formula	space group	case	functional	density of states within about 0.2 eV of the Fermi level [states/eV per atom]	energy relative to the unstrained cell [meV/atom]	uniaxial stress, positive in tension [GPa]
Mo4AuGeC2	P-6m2	-1.6% uniaxial strain along [11-20]	DFT-HSE06	0.396	2.965	-4.542